Calculated properties

At the GGA-PBEsol level, NbAlMgSrO6 (F-43m) (remark: doubtful: the cell and its end members may not have kept one structure) shows an energy of mixing from Sr2AlNbO6 and Mg2AlNbO6 in the Fm-3m structure of 8.517 meV/atom.